| crystal | symmetry | case | method | remark | result |
|---|---|---|---|---|---|
| 1T-titanium ditelluride | #164 | selenium replacing tellurium, 1 in 18 | r2SCAN+D3(BJ) | - | near-Fermi-level density of states (DOS, window half-width ≈ 0.4 eV) 0.448 states/eV per atom |
| Mn2FeSn3 | Cmmm | Al substituting for Sn (site 1 of 2), 1 in 18 | PBEsol | - | near-Fermi-level density of states (DOS, window half-width ≈ 0.4 eV) 0.525 states/eV per atom; spin polarisation of the electronic states near the Fermi level -35.13 %; total spin magnetic moment of the cell 35.77 μ_B; largest on-site spin moment 2.332 μ_B |
| monoclinic Fe5CoGe6 | #10 | tin replacing germanium (next to 2 Co and 4 Fe), 1 in 12 | BEEF-vdW | - | near-Fermi-level density of states (DOS, window half-width ≈ 0.4 eV) 0.867 states/eV per atom; spin polarisation of the electronic states near the Fermi level -38.83 % |
| Co5Pd3 | I4/mmm | Zn substituting for Co (next to 8 Co and 4 Pd), 1 in 20 | LDA | - | near-Fermi-level density of states (DOS, window half-width ≈ 0.4 eV) 1.207 states/eV per atom; spin polarisation of the electronic states near the Fermi level -65.03 %; total spin magnetic moment of the cell 36.1 μ_B; largest on-site spin moment 1.762 μ_B |
| Ca2NiSn2 | C2/m | As substituting for Sn (9-fold site), 1 in 12 | r2SCAN | - | near-Fermi-level density of states (DOS, window half-width ≈ 0.4 eV) 0.475 states/eV per atom |
| hexagonal TiCoSi | #189 | hafnium replacing titanium, 1 in 9 | HSE06 | doubtful: the average over energy may be far from the value at the Fermi level itself, and can even change the other way | near-Fermi-level density of states (DOS, window half-width ≈ 0.4 eV) 0.331 states/eV per atom |
| rhombohedral Ca4Y3ScTe8 | #166 | - | mBEEF | - | near-Fermi-level density of states (DOS, window half-width ≈ 0.4 eV) 0.482 states/eV per atom |
| trigonal Pt2Al3 | #164 | - | r2SCAN+D3(BJ) | - | near-Fermi-level density of states (DOS, window half-width ≈ 0.4 eV) 0.174 states/eV per atom |
| tetragonal Au5Ag4Zn4 | #87 | - | SG4 | - | near-Fermi-level density of states (DOS, window half-width ≈ 0.4 eV) 0.290 states/eV per atom |
| Pd2AgSe4 | Fd-3m | neutral Ag-on-Se antisite, 56-atom cell | HSE06 | - | near-Fermi-level density of states (DOS, window half-width ≈ 0.4 eV) 0.377 states/eV per atom |
| tetragonal Pd2CoNiGe2 | #115 | - | r2SCAN | - | near-Fermi-level density of states (DOS, window half-width ≈ 0.4 eV) 0.464 states/eV per atom; alloy formation enthalpy from the P4/nmm parent compounds PdNiGe and PdCoGe -3.240 meV/atom |
| hexagonal Hf6PdIn2 | #189 | neutral indium-on-hafnium antisite defect (13-fold site), 27-atom cell | HSE12s | - | near-Fermi-level density of states (DOS, window half-width ≈ 0.4 eV) 0.611 states/eV per atom |
| cubic ZrTiMoCu | #216 | neutral copper-on-zirconium antisite defect, 32-atom cell | HSE12s | - | near-Fermi-level density of states (DOS, window half-width ≈ 0.4 eV) 0.581 states/eV per atom |
| ZrNiB4 | Cmmm | Co substituting for Ni, 1 in 4 | HSE12s+SOC | - | near-Fermi-level density of states (DOS, window half-width ≈ 0.4 eV) 0.197 states/eV per atom |
| trigonal IrCoCu2Al6 | #156 | neutral vacancy on the cobalt sublattice, 40-atom cell | LDA | - | near-Fermi-level density of states (DOS, window half-width ≈ 0.4 eV) 0.276 states/eV per atom |
| Hf2NbGe2 | P4/mbm | - | LAK | - | near-Fermi-level density of states (DOS, window half-width ≈ 0.4 eV) 0.419 states/eV per atom |
| tetragonal MgRhCo2C | #123 | neutral magnesium-on-rhodium antisite defect, 30-atom cell | PBEsol | - | near-Fermi-level density of states (DOS, window half-width ≈ 0.4 eV) 0.823 states/eV per atom; spin polarisation of the electronic states near the Fermi level -15.05 %; total spin magnetic moment of the cell 2.779 μ_B; largest on-site spin moment 0.408 μ_B |
| orthorhombic ordered Ta0.25Nb0.75Ni3 | #71 | - | PBEsol | - | near-Fermi-level density of states (DOS, window half-width ≈ 0.4 eV) 0.496 states/eV per atom; alloy formation enthalpy from the I4/mmm parent compounds TaNi3 and NbNi3 0.060 meV/atom |
| Mg3Y2Au2 | Cmmm | - | HSE06 | - | near-Fermi-level density of states (DOS, window half-width ≈ 0.4 eV) 0.441 states/eV per atom |
| Heusler MnCo2Si | - | gallium replacing silicon, 1 in 8 | r2SCAN+rVV10 | - | near-Fermi-level density of states (DOS, window half-width ≈ 0.4 eV) 0.330 states/eV per atom; spin polarisation of the electronic states near the Fermi level 79.63 %; total spin magnetic moment of the cell 39.01 μ_B; largest on-site spin moment 3.134 μ_B |
| Mg9In2Sn | P4/mmm | - | HISS | - | near-Fermi-level density of states (DOS, window half-width ≈ 0.4 eV) 0.322 states/eV per atom |
| L12 TiPd3 | Pm-3m | Li substituting for Pd, 1 in 24 | r2SCAN | - | near-Fermi-level density of states (DOS, window half-width ≈ 0.4 eV) 0.930 states/eV per atom |
| cubic Cu3AlTe4 | #215 | - | r2SCAN | - | near-Fermi-level density of states (DOS, window half-width ≈ 0.4 eV) 0.501 states/eV per atom |
| monoclinic Ni3Cu2Al | #12 | - | PBEsol | - | near-Fermi-level density of states (DOS, window half-width ≈ 0.4 eV) 0.494 states/eV per atom |